DFT results

r²SCAN+rVV10 predicts that a top Ga atom (originally bonded to 3 O) carrying 2 acnac (the surface has 2 H on its O atoms; acnac = 4-iminopent-2-en-2-olate) on bare β-Ga2O3(010) (1.37 nm² cell) (remark: the surface is metastable, as it has a lower form) has a Bader charge q of the gallium atom of 1.93 e, a combined Bader charge of the ligands of -1.12 e, a displacement of the Ga atom away from the surface of 1.91 angstrom, a shortest gallium–surface bond length of 1.80 angstrom and a number of remaining Ga–surface bonds of 1.
r²SCAN+rVV10 predicts that a top Ga atom (originally bonded to 6 F) carrying 1 acac (the surface has 1 F fewer) on GaF3(01-12) at its sixfold site (2.01 nm² cell) has a Bader charge q of the gallium atom of 2.22 e, a combined Bader charge of the ligands of -0.57 e, a displacement of the Ga atom away from the surface of -0.04 angstrom, a shortest gallium–surface bond length of 1.88 angstrom and a number of remaining Ga–surface bonds of 5.